{"compound": "0.781 at.% Cd-substituted Si (Fd-3m, impurity density 3.9×10²⁰ cm⁻³)", "system": "neutral dopants arranged periodically, fixed undoped r2SCAN cell, without spin-orbit interaction", "method": "LAK on r2SCAN geometries", "remark": "not checked against measurements; its carriers are neither clearly free nor bound; the valence band edge is ill-defined", "calculated centre of gravity of the majority-spin impurity band in the band gap above the top of the valence band [eV]": 0.11, "calculated lowest energy of the dopant-induced majority-spin band in the gap, referenced to the top of the valence band [eV]": 0.05, "calculated in-gap impurity band (IB) upper edge for majority spin (VBM = 0) [eV]": 0.24, "fractional occupation of the majority-spin impurity band in the band gap [%]": 99, "Cd contribution to the majority-spin impurity band in the band gap [%]": 14, "contribution of the atoms neighboring Cd to the majority-spin in-gap impurity band [%]": 24}
{"compound": "AlAs (F-43m) with C on 1.56% of the Al sites (3.4×10²⁰ cm⁻³)", "system": "periodic array of neutral dopants, at the undoped r2SCAN lattice, no spin-orbit coupling", "method": "r2SCAN", "remark": "not checked against measurements", "calculated centre of gravity of the majority-spin impurity band in the band gap above the top of the valence band [eV]": 1.16, "calculated lowest energy of the dopant-induced majority-spin band in the gap, referenced to the top of the valence band [eV]": 0.84, "calculated in-gap impurity band (IB) upper edge for majority spin (VBM = 0) [eV]": 1.24, "fractional occupation of the majority-spin impurity band in the band gap [%]": 83, "C contribution to the majority-spin impurity band in the band gap [%]": 23, "contribution of the atoms neighboring C to the majority-spin in-gap impurity band [%]": 40}
{"compound": "R3m InGaZnO4 with 11.1% of the Ga atoms replaced by Pb (1.4×10²¹ cm⁻³)", "system": "periodically doped crystal, Ga and Zn segregated by layer, neutral dopants, cell held at the pristine r2SCAN size and shape, no spin-orbit interaction", "method": "r2SCAN", "remark": "not checked against measurements; its carriers are neither clearly free nor bound", "calculated centre of gravity of the majority-spin impurity band in the band gap above the top of the valence band [eV]": 1.43, "calculated lowest energy of the dopant-induced majority-spin band in the gap, referenced to the top of the valence band [eV]": 0.92, "calculated in-gap impurity band (IB) upper edge for majority spin (VBM = 0) [eV]": 1.54, "fractional occupation of the majority-spin impurity band in the band gap [%]": 96, "Pb contribution to the majority-spin impurity band in the band gap [%]": 32, "contribution of the atoms neighboring Pb to the majority-spin in-gap impurity band [%]": 46}